Simulation summary

[PBEsol] Mg segregant at the Σ11 (113)[11̄0] STGB in fcc Rh, one solute atom per 0.84 nm² (remark: the same calculation in r2SCAN missed its lab check): min E_seg vs. substitutional solute in bulk Rh (E_seg < 0: segregation favored) = -0.23 eV